First-principles data

With transition-state theory with Eckart tunneling on ωB97M-V//ωB97X-D3(BJ), we obtain for the gas-phase protolysis Ir(acac)(cod) + HCl → Ir(cod)Cl + Hacac (Hacac: acetylacetone (enol), acac: acetylacetonate, cod: 1,5-cyclooctadiene) (remark: this method missed its lab check on rates) a log10 of the reaction probability per collision (100 °C, high-pressure limit) of -8.9, a log10 of the reaction probability per collision (200 °C, high-pressure limit) of -7.9, a log10 of the reaction probability per collision (300 °C, high-pressure limit) of -7.2 and a log10 of the reaction probability per collision (400 °C, high-pressure limit) of -6.7.
With r²SCAN+rVV10, we obtain for V adatom on free-standing 1H-WS₂ monolayer with a W monovacancy (at its landing site) (remark: this method missed its lab check) a distance from the sheet's mid-plane of 2.13 Å.
With PBEsol ΔSCF on r²SCAN+rVV10 geometries, we obtain for a Cl atom (in Cl3Si; bonded to Si; one of 3 alike) of reacted SiCl4 (split into Cl3Si (on O) and Cl (on Hf)) on amorphous HfO₂ bearing 6.7 OH groups per square nanometer (surface coverage 0.84 nm⁻²) (remark: not checked against measurements; one small patch, and a learned potential made the glass; other products may be lower) a core-level Cl 2p3/2 binding-energy shift (relative to Cl bonded to Si in gaseous SiCl4) of -1.69 eV.
With DD-PBE0 on HSE06 geometries, we obtain for an oxygen vacancy in rutile (titania) (charge 0, spin 1, about C1 symmetry, nucleus: Ti with 6 O at 2.00 to 2.03 Å, with the most spin) (remark: hardly checked against measurements for such a metal; the orbital term is left out, and may be large) an axial ⁴⁷Ti hyperfine coupling b (A∥ = a + 2b) of 5.25 MHz.
With RPBE//rev-vdW-DF2, we obtain for splitting of Ru(CO)₃* into co-products Ru(CO)₂* and CO* on the (101̄1) face of ruthenium (remark: this method puts whole depositions too far uphill; a ligand is bound by another atom than usual) a reaction energy (each species adsorbed separately) of -0.59 eV.
Calculations on an O atom (bonded to 2 In and 1 Ga; 2.23 Å from the defect) at interstitial H (charge +1; as a hydroxyl; nearest metals In at 2.5 Å, In at 2.7 Å, In at 2.7 Å, In at 2.9 Å and In at 3.2 Å) in amorphous In-Ga mixed oxide with a molar In-to-Ga ratio of 3:1 with HSE06 on r²SCAN geometries (remark: such values missed their lab check; a learned potential made the glass) yield a quadrupole coupling C_Q of ¹⁷O of 5.05 MHz.
Calculations on an In atom (bonded to 6 O; 2.67 Å from the defect) at interstitial H (charge +1; as a hydroxyl; nearest metals In at 2.7 Å, Ga at 2.7 Å, In at 2.8 Å, In at 2.8 Å and Ga at 3.2 Å) in amorphous oxide with a metal composition of In:Ga:Zn = 4:2:3 with HSE06 on r²SCAN geometries (remark: such values missed their lab check, which had only other elements; a learned potential made the glass) yield a quadrupole coupling C_Q of ¹¹⁵In of 121 MHz.
With PBE0-D3(BJ)//ωB97X-D3(BJ), we obtain for dissociative electron capture by gaseous CoF₂(OH) to give CoF(OH) + F⁻ (remark: not checked against measurements) a thermochemical threshold energy at 0 K of 0.00 eV.
Calculations on monoclinic (P21/c) Hf0.5Zr0.5O2 with Ga on 12.5% of the cation sites and compensating vacancies on 3.12% of the O sites (clamped to the polar phase's (111) plane at 0% biaxial strain, in its own lowest orientation, one quasi-random Hf14Zr14Ga4O62 cell) with r²SCAN+rVV10 (remark: not checked against measurements; the monoclinic phase is strongly distorted) yield a computed band gap (counting any defect levels) of 4.15 eV.
With LDA, we obtain for the 8-formula-unit BaTiO₃ perovskite supercell with 4 Sn substituted for Ti (single SQS, fully relaxed, space group Cc, pseudocubic a ≤ b ≤ c) (remark: not checked against measurements; includes local shifts around the defects) a mean polar displacement of Ti along a of 0.052 Å, a mean polar displacement of Ti along b of 0.063 Å and a mean polar displacement of Ti along c of 0.063 Å.
Calculations on a surface Si atom (bonded to 3 O, and to N of the adsorbate; 1.4 Å below the adsorbate-free surface's top heavy atom) beside reacted HNCO (turned into CH2NO2 (with OH from the slab, on Si)) on silanol-terminated SiO₂ (α-cristobalite, (101) face) with 4.9 single ≡Si–OH sites per nm² (surface coverage 0.61 nm⁻²) with HSE06 ΔSCF on r²SCAN+rVV10 geometries (remark: its lab check passed, but had no case like this; other products may be lower) yield a core-level Si 2p3/2 binding energy (from the vacuum level of the adsorbate-free surface, calibrated to one measured line) of 108.71 eV and a core-level Si 2p3/2 binding-energy shift (relative to the substrate's own line) of 0.02 eV.
With r²SCAN+rVV10, we obtain for initially pristine wurtzite-phase ZnO (101̄0) after 1 O → 2 Cl exchange at 3.0 O per nm² (periodic surface cell, 1.34 nm² in area) (remark: a rebuilt layer, which a real surface needn't reach) a mean Bader charge before the modification (surface Zn bonded to 1 Cl of the added atoms) of 1.27 e, a mean Bader charge after the modification (surface Zn bonded to 1 Cl of the added atoms) of 1.27 e, a mean length of the intact back bonds to O before the modification (surface Zn bonded to 1 Cl of the added atoms) of 1.936 Å and a mean length of the intact back bonds to O after the modification (surface Zn bonded to 1 Cl of the added atoms) of 1.949 Å.